First-principles data

| Compound | System | Method | Remark | Difference in gas-referenced transition-state energy between the covered and clean surfaces (covered − clean) [eV] |
|---|---|---|---|---|
| the reaction W(CH3)6* → W(CH2)(CH3)5* + H* on Si-terminated tetragonal WSi2(112) precovered with 4.8 I per nm² | 1.24 nm² cell | rev-vdW-DF2 | this method missed its lab check on clean surfaces' barriers; the surface itself rearranges; the layer rearranges into a higher form than its reference, and a lower one may exist; a lower path, on which other bonds change too, may exist; only an estimate, as no saddle converged; the clean surface's value is doubtful | 2.15 |
| the reaction Ru(dmpd)2* → Ru(CH3C(CH)CHC(CH2)CH3)(dmpd)* + H* on Ru(0001) precovered with 1.3 dmpd per nm² | 1.59 nm² cell, dmpd: 2,4-dimethylpentadienyl | RPBE//rev-vdW-DF2 | - | 0.96 |
| Si2H6* + Cl* → SiH3SiH2* + HCl* step on Si-terminated NbSi2(10-12) bearing a Cl precoverage of 9.1 atoms per nm² | A = 1.53 nm² | rev-vdW-DF2 | this method missed its lab check on clean surfaces' barriers; the layer has a lower arrangement that the search missed; the barrier may be too high, as the path starts above the reactants' lowest state; the surface itself rearranges; the layer rearranges into a higher form than its reference, and a lower one may exist; the search may have missed a lower arrangement of the layer; may include a further rebuilding of the surface; it binds differently on the clean surface | 2.09 |
| the reaction NiCp(NO)* → Ni(NO)* + (Cp)* on Ni/Si-terminated NiSi(111) precovered with 1.9 (Cp) per nm² | 1.54 nm² cell | rev-vdW-DF2 | this method missed its lab check on clean surfaces' barriers; the surface itself rearranges; only an estimate, as no saddle converged; the clean surface's cell may differ in width | 0.51 |
| Ir(acac)(CO)2(a) → Ir(acac)(CO)(a) + CO(a) over Ir(211) carrying a preadsorbed Si layer of 2.2 per nm² | 1.82 nm² cell, acac: acetylacetonate | rev-vdW-DF2 | this method missed its lab check on clean surfaces' barriers; it binds differently on the clean surface | 1.06 |
| dissociation of adsorbed Mo((CH3)3CN)2Cl2 into Mo((CH3)3CN)2Cl* plus Cl* on molybdenum ((110) facet) preloaded with 11.4 O per square nanometre | A = 1.75 nm² | RPBE//rev-vdW-DF2 | the layer has a lower arrangement that the search missed; the barrier may be too high, as the path starts above the reactants' lowest state; the layer rearranges into a higher form than its reference, and a lower one may exist; the clean surface's value is doubtful | 4.35 |
| HCl* → Cl* + H* step on Si-terminated IrSi(011) (axis convention b < a < c) carrying a preadsorbed fluorine density of 12.7 per nm² | A = 1.57 nm² | r2SCAN+rVV10//rev-vdW-DF2 | the same calculation in rev-vdW-DF2 missed its lab check on clean surfaces' barriers; the layer has a lower arrangement that the search missed; the surface itself rearranges; counts from the reactant's rearranged layer; the search may have missed a lower arrangement of the layer; may include a further rebuilding of the surface; the layer is metastable; only an estimate, as no saddle converged; the top lies below the separated reactants or products | -0.25 |
| step SiCl4* → SiCl3* + Cl* on Cl-precovered CoSi(100) (Co/Si termination, 6.8 Cl nm⁻²) | A = 1.17 nm² | rev-vdW-DF2 | this method missed its lab check on clean surfaces' barriers; the surface itself rearranges; the layer rearranges into a higher form than its reference, and a lower one may exist; DFT didn't follow the whole path; it binds differently on the clean surface | 1.54 |
| (CH3)2NNH2(ads) → CH3N(CH2)NH2(ads) + H(ads) on Me-amd-precovered (2.5 nm⁻²) Rh(111) | 1.57 nm² cell, Me-amd: N,N'-dimethylacetamidinate | rev-vdW-DF2 | this method missed its lab check on clean surfaces' barriers; the clean surface's cell may differ in width | 0.62 |
| the reaction SiH3CH3* → SiH2CH3* + H* on Ni-terminated δ-Ni2Si(100) (axes b < a < c) precovered with 13.4 Si per nm² | 1.05 nm² cell | optB88-vdW//rev-vdW-DF2 | the same calculation in rev-vdW-DF2 missed its lab check on clean surfaces' barriers; the surface itself rearranges; it binds differently on the clean surface | 1.73 |
| SiCl4* scission to SiCl3* + Cl* on Si-terminated Mo3Si (110) precovered by 7.4 Cl nm⁻² | A = 1.35 nm² | RPBE//rev-vdW-DF2 | the layer rearranges into a higher form than its reference, and a lower one may exist; the clean surface's value is doubtful | 2.14 |
| reaction Ru(chd)(CO)3* → Ru(chd)(CO)2* + CO* on Al-terminated RuAl(100) precovered with 14.9 Al per nm² | 1.61 nm² cell, chd: 1,3-cyclohexadiene | r2SCAN+rVV10//rev-vdW-DF2 | the same calculation in rev-vdW-DF2 missed its lab check on clean surfaces' barriers; the saddle has no imaginary mode on a rigid slab; the layer is metastable; it binds differently on the clean surface; the top lies below the separated reactants or products | -0.48 |
| the reaction Ni(tmeda)Cl2* → Ni(tmeda)Cl* + Cl* on Al/Ni-terminated NiAl(110) precovered with 7.3 CH3 per nm² | 1.64 nm² cell, tmeda: tetramethylethylenediamine | optB88-vdW//rev-vdW-DF2 | the same calculation in rev-vdW-DF2 missed its lab check on clean surfaces' barriers; only an estimate, as no saddle converged; it binds differently on the clean surface | 0.89 |
| Si3H8(a) → SiH3SiHSiH3(a) + H(a) on Si-terminated TaSi2(10-12) predosed to a coverage of 7.9 Br atoms/nm² | A = 1.53 nm² | r2SCAN+rVV10//rev-vdW-DF2 | the same calculation in rev-vdW-DF2 missed its lab check on clean surfaces' barriers; the layer has a lower arrangement that the search missed; the surface itself rearranges; the layer rearranges into a higher form than its reference, and a lower one may exist; may include a further rebuilding of the surface; only an estimate, as no saddle converged; it binds differently on the clean surface | 2.31 |
| reaction SiH4* + F* → SiH3* + HF* on Ru/Si-terminated CsCl-type RuSi(110) precovered with 12.3 F per nm² | A = 0.97 nm² | rev-vdW-DF2 | this method missed its lab check on clean surfaces' barriers; the layer has a lower arrangement that the search missed; the surface itself rearranges; the layer rearranges into a lower form than its reference; may include a further rebuilding of the surface; it binds differently on the clean surface | 1.85 |
| reaction Cu(P(CH3)3)(acac)* → Cu(acac)* + P(CH3)3* on Al-terminated θ-CuAl2(001) precovered with 5.5 C2H5 per nm² | 1.83 nm² cell, acac: acetylacetonate | optB88-vdW//rev-vdW-DF2 | the same calculation in rev-vdW-DF2 missed its lab check on clean surfaces' barriers; the surface itself rearranges; the layer rearranges into a higher form than its reference, and a lower one may exist; a lower path, on which other bonds change too, may exist; it binds differently on the clean surface; the clean surface's value is doubtful | 2.95 |
| SiH3CH3* → SiH2CH3* + H* on Si-terminated C54-TiSi2(111) with preadsorbed CH3CH(CH3)O at 4.4 nm⁻² | A = 1.36 nm² | r2SCAN+rVV10//rev-vdW-DF2 | the same calculation in rev-vdW-DF2 missed its lab check on clean surfaces' barriers; the layer has a lower arrangement that the search missed; the saddle has no imaginary mode on a rigid slab; the surface itself rearranges; counts from the reactant's rearranged layer; the top may be too high, as its layer is in a higher form than the reactant's; the search may have missed a lower arrangement of the layer; a reactant or product has no intact minimum; it binds differently on the clean surface; the clean surface's value is doubtful | 1.42 |
| reaction Ni(CH2CHCH2)(Cp)* → Ni(CH2CCH2)(Cp)* + H* on Si-terminated NiSi2(111) precovered with 5.2 CH3 per nm² | A = 1.15 nm² | r2SCAN+rVV10//rev-vdW-DF2 | the same calculation in rev-vdW-DF2 missed its lab check on clean surfaces' barriers; DFT didn't follow the whole path; the clean surface's value is doubtful | 1.84 |
| dissociation of Al(CH3)3* into Al(CH3)2* and CH3* on the Al-terminated Al3Ta(110) slab precovered by N(CH3)2 at 3.6 per nm² | A = 1.4 nm² | optB88-vdW//rev-vdW-DF2 | the same calculation in rev-vdW-DF2 missed its lab check on clean surfaces' barriers; the saddle has no imaginary mode on a rigid slab; the layer rearranges into a higher form than its reference, and a lower one may exist; the barrier may be too low, as DFT didn't follow the whole path; the saddle is mainly another motion than the bond's breaking; it binds differently on the clean surface; the clean surface's value is doubtful | 1.02 |
| reaction Al(CH3)2Cl* → Al(CH3)Cl* + CH3* on Al/Rh-terminated RhAl(110) precovered with 7.9 CH3 per nm² | A = 1.01 nm² | rev-vdW-DF2 | this method missed its lab check on clean surfaces' barriers; it binds differently on the clean surface | 3.50 |
| the reaction H2* → 2 H* on Al/Ir-terminated IrAl(110) precovered with 4.9 I per nm² | 1.02 nm² cell | RPBE//rev-vdW-DF2 | the clean surface's value is doubtful; it binds differently on the clean surface | 1.12 |
| SiH2I2(a) → SiH2I(a) + I(a) on Si-terminated t-MoSi2(112) predosed to a coverage of 6.5 Br atoms/nm² | A = 1.24 nm² | RPBE//rev-vdW-DF2 | the layer has a lower arrangement that the search missed; the barrier may be too high, as the path starts above the reactants' lowest state; the surface itself rearranges; the layer rearranges into a higher form than its reference, and a lower one may exist; it binds differently on the clean surface | 3.17 |
| reaction SiH3Cl* → SiH2Cl* + H* on Si-terminated PtSi(011) (axes b < a < c) precovered with 3.8 CH2CHCH2 per nm² | A = 1.58 nm² | optB88-vdW//rev-vdW-DF2 | the same calculation in rev-vdW-DF2 missed its lab check on clean surfaces' barriers; it binds differently on the clean surface | 0.22 |